rev-vdW-DF2 run on clean Si(111)-2×2 with adatoms, band of the antisymmetric Si-Cl stretch of Cl bonded to Si (one mode per cell) at the reacting site after the step SiH2Cl2(g) → SiHCl2* + H* (at an adatom and the nearest rest atom (bare Si and bare Si)), 1.5 nm² cell (remark: the product may have lower forms) finished: average length of the stretching bonds = 2.072 Å
rev-vdW-DF2 run on amorphous SiO2 surface with 4.1 OH groups per nm², band of the antisymmetric Si-O stretch of O bonded to two Si (mixed with the rock of CH3 bonded to N; antisymmetric N-C stretch of CH3 bonded to N; one mode per cell) at the reacting site after the step O-H* + SiMe2(NMe2)2 → O-SiMe(NMe2)2* + CH4, 1.5 nm² cell (remark: one small patch, and a learned potential made the glass; the product may have lower forms) finished: average length of the stretching bonds = 1.627 Å
PBEsol run on hydroxylated alpha-Al2O3 (0001) carrying 15.3 × 10¹⁴ bridging OH/cm², band of the Hf-Cl stretch of Cl bonded to Hf (one mode per cell) at the reacting site before the step O-H* + (O)2HfCl2* → (O)3HfCl* + HCl (earlier: HfCl4 binds at O-H and loses Cl as HCl, then the grafted group loses Cl as HCl to another O-H), 1.4 nm² cell finished: average length of the stretching bonds = 2.394 Å
rev-vdW-DF2 run on NH2/NH-terminated β-Si3N4(0001) (6.0 NH2 nm⁻², 6.0 NH nm⁻²), band of the Mo-N stretch of N bonded to Mo and Si (mixed with the Si-N stretch of N bonded to Mo and Si; twist of NH2 bonded to two Si; one mode per cell) at the reacting site before the step N-MoF5* + N2H4 → N-MoF4(NHNH2)* + HF (earlier: MoF6 binds at N-H and loses F as HF; one surface proton had also moved), 1.5 nm² cell finished: average length of the stretching bonds = 1.783 Å
r2SCAN+rVV10 run on bare Ru(0001), band of the antisymmetric C-H stretch of CH3 bonded to three Ru (2 modes per cell) at the reacting site after the step InMe3 → InMe2* + Me*, 1.0 nm² cell (remark: the product may have lower forms) finished: average length of the stretching bonds = 1.116 Å, k_∥ (Cartesian, interatomic, along the bond) = 24.8 eV/Å²
PBEsol run on amorphous InGaZnO4 surface with 6.9 OH groups per nm², band of the O-H stretch of weakly hydrogen-bonded OH bonded to Ga (one mode per cell) at the reacting site before the step O-GaMe2* + H2O → O-GaMe(OH)* + CH4 (earlier: GaMe3 binds at O-H and loses Me as CH4), 1.2 nm² cell (remark: one small patch, and a learned potential made the glass) finished: average length of the stretching bonds = 0.985 Å
PBEsol run on GaN(10-10), with one NH2 on each top Ga and one H on each top N, band of the Ga-N stretch of NH bonded to Ga and Si (mixed with the Si-N stretch of NH bonded to Ga and Si; one mode per cell) at the reacting site after the step N-H* + SiMe3(NMe2) → N-SiMe3* + HNMe2, 1.0 nm² cell (remark: another conformer than in r2SCAN+rVV10; the product may have lower forms) finished: average length of the stretching bonds = 1.892 Å
rev-vdW-DF2 run on fully passivated Ge(100)-2×1 with one SH on each dimer atom along one side of the row and one H on each along the other, band of the Mo-O stretch of O bonded to Mo (the higher in wavenumber of 2 such; one mode per cell) at the reacting site after the step S-H* + MoO2Cl2 → S-MoO2Cl* + HCl, 1.3 nm² cell (remark: the product may have lower forms) finished: average length of the stretching bonds = 1.696 Å
rev-vdW-DF2 run on pristine Ir(111), band of the antisymmetric C-H stretch of CH2 bonded to C and Zn (mixed with the antisymmetric C-H stretch of CH3 bonded to C; one mode per cell) at the reacting site after the step ZnEt2 → ZnEt* + Et*, 1.0 nm² cell (remark: the product may have lower forms) finished: average length of the stretching bonds = 1.103 Å
rev-vdW-DF2 run on pristine Rh(111), band of the symmetric Ru-C stretch of CH bonded to two C and Ru (one mode per cell) at the reacting site after the step RuCp2 → Ru(C5H5)* + C5H5*, 1.0 nm² cell (remark: the product may have lower forms) finished: average length of the stretching bonds = 2.243 Å
r2SCAN+rVV10 run on OH-covered monoclinic HfO2(-111) (2.3 terminal OH nm⁻², 2.3 bridging OH nm⁻²), band of the O-H stretch of hydrogen-bonded OH bonded to two Hf (2 modes per cell) at the reacting site before the step O-H* + Si(nPr)Cl3 → O-Si(nPr)Cl2* + HCl, 1.3 nm² cell finished: average length of the stretching bonds = 0.997 Å, k_∥ (Cartesian, interatomic, along the bond) = 34.0 eV/Å², H-bond length d(H···O) = 1.73 Å
r2SCAN+rVV10 run on bare Mo(110), band of the Mo-C stretch of CH3 bonded to Mo and Si (mixed with the skeletal bend at Si bonded to three C and three Mo; symmetric Mo-Si stretch of Si bonded to three C and three Mo; one mode per cell) at the reacting site before the step Cl* + SiMe3* → SiMe3Cl (earlier: SiMe3Cl dissociates at its bond to Cl), 1.1 nm² cell finished: average length of the stretching bonds = 2.625 Å, k_∥ (Cartesian, interatomic, along the bond) = 1.4 eV/Å², contribution of the assigned motion to the band = 36 %